Simulation summary

| formula | space group | system | theory | calculated band-gap energy [eV] |
|---|---|---|---|---|
| WMo₂S₃Te₃ | Cm, no. 8 | - | HSE06+D3(BJ) | 0.97 |
| Ta₄W₅ | P-3m1, no. 164 | (10-10) facet, 15.7-Å-thick slab | BLYP | 0.00 |
| K₂NaCrH₆ | Fm-3m, no. 225 | (110) facet, 8.5-Å-thick slab | HSE06 | 3.75 |
| SrCa2Zn2Si2 | R-3m | (11-20) surface, 6.3 Å film | r2SCAN | 0.00 |
| PtZnIn | - | (110)-oriented slab, roughly 11 Å in thickness, outermost In sites occupied by Sn | HSE06 | 0.00 |
| Sr2In3Bi2 | C2/m | (110) surface, 9.5 Å film | r2SCAN | 0.00 |
| CrIr₃ | Pmmn, no. 59 | (001) facet, 9.3-Å-thick slab | HSE06 | 0.00 |
| ZrFeNi₃Pd | R3m, no. 160 | - | PBEsol+DMFT | 0.00 |
| CaMnCl₄ | P2/m, no. 10 | 2D slab, 2L | HSE06 | 5.08 |
| K₂HgGeSe₄ | I-42m, no. 121 | (100) facet, 15.9-Å-thick slab | PBEsol | 1.52 |
| CaAuAs | P63mc | (11-20) surface, 8.8 Å film | TM | 0.66 |
| Sb₄S₂SeTe₃ | Cm, no. 8 | 2D slab, 2L | rVV10 | 0.18 |